We ran optB88-vdW on tetragonal Al2CuPd in P4/mmm and found that its N(E) within ~0.2 eV of EF is 0.200 states/eV per atom and its average Fermi velocity is 11.53 10⁵ m/s.